Calculated properties

| crystal | symmetry | system | functional | theoretical energy band gap [eV] |
|---|---|---|---|---|
| CoRuPd2Si2 | P-4m2 | - | r2SCAN+rVV10 | 0.00 |
| cubic SrF2 | - | - | DD-RSH-CAM | 13.18 |
| tetragonal Nb3Cu2 | I4/mmm | under 4 GPa pressure | HISS | 0.00 |
| tetragonal HfCuSi2 | P4/nmm | biaxially strained by +1.2% in the (001) plane | DFT (PBEsol) | 0.00 |